Simulation summary

Within LDA (VWN), cubic lead zirconate (remark: doubtful: it includes the strain energy of another functional's geometry) is found to have an energy relative to the Amm2 phase of 46.80 meV/atom.